First-principles data

* HfTa2Ir9 (P4/mmm): r2SCAN meta-GGA Hf 5d orbital occupancy per atom 3.1, centre of gravity of the occupied Hf 5d states with respect to the Fermi energy -3.47 eV, Ta 5d orbital occupancy per atom 3.9, centre of gravity of the occupied Ta 5d states with respect to the Fermi energy -3.74 eV, Ir 5d orbital occupancy per atom 7.9, centre of gravity of the occupied Ir 5d states with respect to the Fermi energy -3.40 eV
* Na2GeOS2 (Cmc21): r2SCAN meta-GGA S 3p orbital occupancy per atom 4.9, S 3p-band center vs. VBM (occupied states) -1.31 eV